{"compound": "reaction SiH3CH3* → CH3* + SiH3* on Si-terminated Mo3Si(110) precovered with 7.4 CH3 per nm²", "system": "surface cell area 1.35 nm²", "method": "r²SCAN+rVV10//rev-vdW-DF2", "remark": "the same calculation in rev-vdW-DF2 missed its lab check on clean surfaces' barriers; the layer rearranges into a lower form than its reference; the layer has a lower arrangement that the search missed; the layer rearranges into a higher form than its reference, and a lower one may exist", "reverse barrier referenced to the products adsorbed separately [eV]": 0.29}
{"compound": "surface reaction SiH3Cl* → SiH2Cl* + H* on CoSi (100), Co/Si-terminated, carrying 1.9 EtCp per nm² beforehand", "system": "surface cell area 1.56 nm²", "method": "r²SCAN+rVV10//rev-vdW-DF2", "remark": "the same calculation in rev-vdW-DF2 missed its lab check on clean surfaces' barriers; the slab's lower magnetic state isn't used", "reverse barrier referenced to the products adsorbed separately [eV]": 0.65, "ETS − E(gas-phase reactant) [eV]": -1.29}
{"compound": "the reaction HCl* → Cl* + H* on Mo(321) precovered with 7.2 Cl per nm²", "system": "1.11 nm² cell", "method": "RPBE//rev-vdW-DF2", "remark": "the saddle has no imaginary mode on a rigid slab; the saddle is mainly another motion than the bond's breaking", "reverse barrier referenced to the products adsorbed separately [eV]": 1.65}
{"compound": "reaction SiH3CH3* → CH3* + SiH3* on Si-terminated tetragonal MoSi2(112) precovered with 3.6 (Cp) per nm²", "system": "surface cell area 1.65 nm²", "method": "optB88-vdW//rev-vdW-DF2", "remark": "the same calculation in rev-vdW-DF2 missed its lab check on clean surfaces' barriers; the layer rearranges into a higher form than its reference, and a lower one may exist; the barrier may be too high, as the path starts above the reactants' lowest state; the search may have missed a lower arrangement of the layer", "reverse barrier referenced to the products adsorbed separately [eV]": 2.60}
{"compound": "the reaction H2* → 2 H* on Ru(10-15) precovered with 1.8 chd per nm²", "system": "1.69 nm² cell, chd: 1,3-cyclohexadiene", "method": "RPBE//rev-vdW-DF2", "reverse barrier referenced to the products adsorbed separately [eV]": 0.66, "ETS − E(gas-phase reactant) [eV]": -0.33}
{"compound": "the reaction AlH(CH3)2* → Al(CH3)2* + H* on Al/Ni-terminated NiAl(110) precovered with 2.4 dmap per nm²", "system": "1.64 nm² cell, dmap: 1-dimethylamino-2-propoxide", "method": "r²SCAN+rVV10//rev-vdW-DF2", "remark": "the same calculation in rev-vdW-DF2 missed its lab check on clean surfaces' barriers; the layer rearranges into a higher form than its reference, and a lower one may exist; the layer rearranges into a lower form than its reference; the layer has a lower arrangement that the search missed; only an estimate, as no saddle converged; the top lies below the separated reactants or products", "reverse barrier referenced to the products adsorbed separately [eV]": 0.02}
{"compound": "the reaction SiH3CH3* → SiH2CH3* + H* on Si-terminated NiSi2(111) precovered with 1.7 PF3 per nm²", "system": "1.15 nm² cell", "method": "rev-vdW-DF2", "remark": "this method missed its lab check on clean surfaces' barriers; an adsorbed state may be short-lived", "reverse barrier referenced to the products adsorbed separately [eV]": 1.62}
{"compound": "SiH3CH3* scission to SiH2CH3* + H* on Si-terminated PtSi (011) (axis convention b < a < c) precovered by 5.1 F nm⁻²", "system": "surface cell area 1.58 nm²", "method": "optB88-vdW//rev-vdW-DF2", "remark": "the same calculation in rev-vdW-DF2 missed its lab check on clean surfaces' barriers", "reverse barrier referenced to the products adsorbed separately [eV]": 0.36}
{"compound": "the reaction SiH2I2* → SiHI2* + H* on Ni-terminated δ-Ni2Si(100) (axes b < a < c) precovered with 2.9 PF3 per nm²", "system": "1.05 nm² cell", "method": "RPBE//rev-vdW-DF2", "remark": "the layer rearranges into a higher form than its reference, and a lower one may exist; the top lies below the separated reactants or products", "reverse barrier referenced to the products adsorbed separately [eV]": 0.10, "ETS − E(gas-phase reactant) [eV]": -0.70, "coverage-induced shift of the transition-state energy from its clean-surface value, both relative to the gas phase [eV]": 0.72}
{"compound": "NH3* → NH2* + H* on Al/Co-terminated CoAl(110) with 6.6 preadsorbed Al(CH3) per nm²", "system": "surface cell area 0.91 nm²", "method": "RPBE//rev-vdW-DF2", "remark": "the layer rearranges into a higher form than its reference, and a lower one may exist", "reverse barrier referenced to the products adsorbed separately [eV]": 1.11, "ETS − E(gas-phase reactant) [eV]": 1.69, "coverage-induced shift of the transition-state energy from its clean-surface value, both relative to the gas phase [eV]": 1.11}
{"compound": "the reaction N2O* → N2* + O* on Rh(111) precovered with 9.9 O per nm²", "system": "1.01 nm² cell", "method": "rev-vdW-DF2", "remark": "this method missed its lab check on clean surfaces' barriers; the layer rearranges into a higher form than its reference, and a lower one may exist; the barrier may be far too high, as the path may not begin at the reactant's lowest pose; the search may have missed a lower arrangement of the layer", "reverse barrier referenced to the products adsorbed separately [eV]": 2.28}
{"compound": "bond cleavage in SiH2Cl2* giving SiH2Cl* + Cl* on Si-terminated C54-TiSi2(111) after preadsorption of 5.9 I atoms nm⁻²", "system": "surface cell area 1.36 nm²", "method": "rev-vdW-DF2", "remark": "this method missed its lab check on clean surfaces' barriers; the surface itself rearranges; the layer has a lower arrangement that the search missed; counts from the reactant's rearranged layer; the saddle is mainly another motion than the bond's breaking", "reverse barrier referenced to the products adsorbed separately [eV]": 1.14}